Calculated properties

Neutral Te on the Se site (6-fold site) in GeBi2Se2Te2 (R3m) (periodic cell with 28 atoms) was studied in rev-vdW-DF2, where its mean radial displacement of the defect's first coordination shell (positive outward) equals 0.094 Å and its largest displacement of a host atom equals 0.169 Å. In2Pt8As (P4/mmm) was studied in DFT (r2SCAN), where its electronic DOS in a window of about ±0.4 eV centered on the Fermi energy equals 0.446 states/eV per atom. InSc2N3 (Immm) was studied in DFT-PBEsol, where its cell volume per atom equals 11.6 Å3/atom. Within DFT (r2SCAN), the (0001) surface of VAlO3 (R-3) (18.2 Å film) is found to have a net magnetic moment μ of 0.40 μ_B/atom. The (111) surface of Mo (Im-3m) (8.1 Å film) was studied in revPBE (remark: doubtful: it includes the strain energy of another functional's geometry), where its surface energy per unit area equals 2.92 J/m^2. Experimentally, Mo (bcc, Im-3m) has a mean surface energy of 2.2 J/m². Within HSE06@PBE, neutral W on the Mo site (site 1 of 2) in ordered W0.25Mo0.75Se2 (P-6m2) (periodic cell with 48 atoms) is found to have a calculated widest band gap in the vicinity of the Fermi level of 1.360 eV and a calculated energy of the lowest unoccupied state relative to the highest occupied state of 1.360 eV. A 2D form of NbTaPdS6 (Cm) (2-layer stack) was studied in DFT-PBEsol, where its electronic DOS in a window of about ±0.2 eV centered on the Fermi energy equals 0.164 states/eV per atom. Neutral Zn on the Mg site (site 2 of 2) in ordered Mg0.8Zn0.2O (R-3m) (40-atom cell, μi = μi(pure element)) was studied in DFT (r2SCAN), where its E_f equals 2.94 eV.